DFT results

amorphous HfO₂ film on amorphous In₃GaZn₂O₈, Al on In's site with added H (charge +1; 0.6 Å into the amorphous In3GaZn2O8 from the interface; nearest its centre are O at 1.1 Å, Al at 1.3 Å and H at 1.3 Å) in a stack / PBEsol on HSE06 geometries (remark: atoms' shifts narrowly missed their lab check; one small model of the interface) / initial-state Zn 2p binding-energy shift caused by the defect (one atom 3.5 Å from the defect's centre): 0.19 eV / initial-state Hf 4f binding-energy shift caused by the defect (one atom 3.6 Å from the defect's centre): 0.13 eV / initial-state O 1s binding-energy shift caused by the defect (one atom 3.7 Å from the defect's centre): -0.05 eV / initial-state Ga 2p binding-energy shift caused by the defect (one atom 3.8 Å from the defect's centre): 0.16 eV / initial-state Hf 4f binding-energy shift caused by the defect (one atom 4.0 Å from the defect's centre): 0.11 eV
a-SiO₂/a-InGaZnO₄ stack (model 2), O vacancy with added H (charge +3; 0.6 Å into the amorphous InGaZnO4 from the interface; nearest its centre are H at 0.0 Å, O at 1.0 Å and O at 2.0 Å) in a stack / PBEsol on HSE06 geometries (remark: atoms' shifts narrowly missed their lab check; one small model of the interface; includes a wider rearrangement of the stack; atoms move off their sites; the passivant doesn't stay bonded at the defect) / initial-state Zn 2p binding-energy shift caused by the defect (one atom 3.3 Å from the defect's centre): 0.49 eV / initial-state O 1s binding-energy shift caused by the defect (one atom 3.4 Å from the defect's centre): 0.61 eV / initial-state O 1s binding-energy shift caused by the defect (one atom 3.5 Å from the defect's centre): 1.26 eV / initial-state Si 2p binding-energy shift caused by the defect (one atom 3.5 Å from the defect's centre): 1.29 eV